Calculated properties

- INSn (P4/nmm): rVV10 cell volume per atom 23.8 Å³/atom
- CrIrTa$_2$ (P4/mmm): BEEF-vdW cell volume per atom 15.7 Å³/atom